First-principles data

HISS run on Mg3Ir2Ag, (110) film, about 11 Å thick (on the ordered crystal's own axes), with Cu for the outermost Ag finished: theoretical band gap = 0.00 eV
HSE06+D3(BJ) run on Sn₄PtS₅Se₅ (Cm, #8), sheet, 1 layer finished: theoretical smallest direct gap = 1.804 eV
BEEF-vdW run on MnAu₃ (I4/mmm, #139) finished: net moment = 1.06 μB per atom
MS2 run on GeCu2O4 (C2/c), Cr substituting for Ge, 1 in 4 (remark: doubtful: it includes the strain energy of another functional's geometry) finished: substitution energy = -0.72 eV